First-principles data

Compound & Symmetry & System & Functional & Remark & Result \\
\hline
intermetallic Ti2Ru3Ga & P-3m1 & Ga-site Ge, 1/6 substitution & DFT-r2SCAN & - & density of states within about 0.4 eV of the Fermi level 0.489 states/eV per atom \\
francium tin iodide Fr2SnI4 & I4/mmm & - & DFT-PBEsol & - & bulk modulus 13 GPa \\
intermetallic TiIr2Ga & I4/mmm & (100) face, film 6.1 angstroms in thickness & DFT-HSE06 & - & calculated band gap 0.00 eV \\
intermetallic AgCuGa4 & P4/mmm & - & DFT-PBEsol & without LO-TO splitting & highest zone-center phonon frequency 220 cm⁻¹ \\
GdTaO4 & P2/c & Hf substituting for Ta, 12.5% Hf & DFT-r2SCAN & - & net spin moment of the cell 55 μB; largest spin moment on one atom 6.748 μB \\
tungsten molybdenum silicide WMoSi2 & P4mm & (110) face, film 13.4 angstroms in thickness & DFT-r2SCAN & - & mean distance to the nearest neighbour 2.558 Å; distance between the film's outermost nuclei 11.43 Å; shortest distance between two atoms 2.522 Å \\
intermetallic ScAuZnIn & F-43m & (110) face, film 4.7 angstroms in thickness & optB88-vdW & - & calculated band gap 0.00 eV \\
Ca2N2S & C2/c & (010) surface, 3.9 Å film & DFT-HSE06 & - & calculated band gap 0.99 eV \\
Sr3GeO5 & I4/mcm & Ge-site Ga, 1/4 substitution & DFT-r2SCAN & - & lattice constant a 6.855 Å; lattice constant c 11.27 Å; mean distance from the doped site to its 4 nearest neighbours 1.837 Å; change in volume per atom -0.404 % \\
NiTi2O5 & Cmcm & (001) surface, 4.9 Å film & HISS & - & ionization potential 7.37 eV \\
titanium tin telluride TiSnTe4 & I-4 & Te-site Se, 1/32 substitution & MS-PBEl & doubtful: it includes the strain energy of another functional's geometry & substitution energy -0.50 eV \\
gadolinium scandium antimonide GdScSb & P4/nmm & (001) face, film 8.2 angstroms in thickness & DFT-PBEsol & - & density of states within about 0.2 eV of the Fermi level 1.594 states/eV per atom; spin polarisation near the Fermi level -38.05 %; largest spin moment on one atom 6.752 μB \\
Bi2O2S & Pnnm & (001) face, film 9.5 angstroms in thickness & DFT-PBEsol & - & surface energy 0.75 J/m² \\
WTiMo2Se7S & P1 & middle pair & DFT-r2SCAN & - & density of states within about 0.4 eV of the Fermi level 0.310 states/eV per atom \\
titanium iron nitride Ti5FeN6 & C2/m & (010) face, film 13.4 angstroms in thickness & DFT-PBEsol & not the ground state & density of states within about 0.2 eV of the Fermi level 0.455 states/eV per atom; spin polarisation near the Fermi level -6.42 %; largest spin moment on one atom 3.068 μB \\
intermetallic Sr2MgAu & P4/mmm & (110) face, film 16.1 angstroms in thickness & PET-OMat-S (machine-learned potential) & - & surface energy 0.40 J/m² \\
intermetallic SrPtGa3 & Cmcm & (100) face, film 9.4 angstroms in thickness & DFT-HSE06 & doubtful: it includes the strain energy of another functional's geometry & surface energy 1.15 J/m² \\
Ru5Ir & P-62m & (10-10) surface, 8.1 Å film & PET-OMat-S (machine-learned potential) & - & surface energy 3.25 J/m² \\
intermetallic Pd2AgCu3 & - & (101)-cut slab, ~8 Å thick ({310} of the parent cubic lattice), outermost Cu replaced by Ni & DFT-PBEsol & - & work function 4.65 eV \\
CdCl2-type CoCl2 & - & isolated sheet, N = 2 layers & r2SCAN+SOC & - & net magnetic moment 1.00 μB per atom \\
U2SbN2 & I4/mmm & - & DFT-HSE06 & - & largest spin moment on one atom 1.378 μB \\
Zr6CO2 & - & (10-10)-cut slab, roughly 15 angstroms thick, using the ordered phase's crystallographic axes & DFT-HSE06 & - & work function 3.01 eV \\
tungsten vanadium rhenium telluride W2VReTe8 & Imm2 & - & rev-vdW-DF2 & - & hole mass (harmonic mean over directions) 1.677 m_e \\
Ba2Ca2As2O & I4/mmm & As-site Ge, 1/10 substitution & MACE-MPA-0 (machine-learned potential) & - & substitution energy 1.97 eV \\